Q: What does r2SCAN meta-GGA give for substitutional Ta on the Ti site in amorphous Ti35Al15N50 (mean over sites) (remark: not checked against measurements; a learned potential made the glass; some hops don't start from their lowest state; sites were chosen for an easy hop of the host's atom)?
A: The binding energy to a neighbouring Ti vacancy (positive if they attract) is 0.10 eV.

Task: estimate the RPBE on r²SCAN geometries result for substitutional P on the Ti site in amorphous Ti42Si8N50 (mean over sites) (remark: not checked against measurements; a learned potential made the glass; some hops differ from the host atom's; sites were chosen for an easy hop of the host's atom).
Answer: binding energy to a neighbouring Ti vacancy (positive if they attract) 0.86 eV

Task: estimate the PBEsol on r²SCAN geometries result for Pt on Ti's site in amorphous TiN (mean over sites) (remark: not checked against measurements; a learned potential made the glass; only 1 site gave a value; sites were chosen for an easy hop of the host's atom).
Answer: binding energy to a neighbouring Ti vacancy (positive if they attract) 0.01 eV

Q: What does PBEsol on r²SCAN geometries give for Rh on Ti's site in amorphous Ti42C17N41 (mean over sites) (remark: not checked against measurements; a learned potential made the glass; only 1 site gave a value; sites were chosen for an easy hop of the host's atom)?
A: The binding energy to a neighbouring Ti vacancy (positive if they attract) is 0.47 eV and the activation energy of the vacancy hop relative to Ti's own (barrier difference less binding) is -0.47 eV.

Task: estimate the r2SCAN meta-GGA result for substitutional Ga on the Ti site in amorphous TiSi (mean over sites) (remark: not checked against measurements; a learned potential made the glass; some hops differ from the host atom's; only 2 sites gave a value; sites were chosen for an easy hop of the host's atom).
Answer: binding energy to a neighbouring Ti vacancy (positive if they attract) -0.39 eV

Q: What does r2SCAN meta-GGA give for substitutional Nb on the Ti site in amorphous Ti35Al15N50 (mean over sites) (remark: not checked against measurements; a learned potential made the glass; sites were chosen for an easy hop of the host's atom)?
A: The binding energy to a neighbouring Ti vacancy (positive if they attract) is 0.10 eV, the barrier to hop into a neighbouring Ti vacancy is 0.62 eV and the activation energy of the vacancy hop relative to Ti's own (barrier difference less binding) is 0.00 eV.

Q: What does RPBE on r²SCAN geometries give for Hf on Ti's site in amorphous TiB2 (mean over sites) (remark: not checked against measurements; a learned potential made the glass; sites were chosen for an easy hop of the host's atom)?
A: The binding energy to a neighbouring Ti vacancy (positive if they attract) is 0.16 eV, the barrier to hop into a neighbouring Ti vacancy is 1.70 eV and the activation energy of the vacancy hop relative to Ti's own (barrier difference less binding) is -0.13 eV.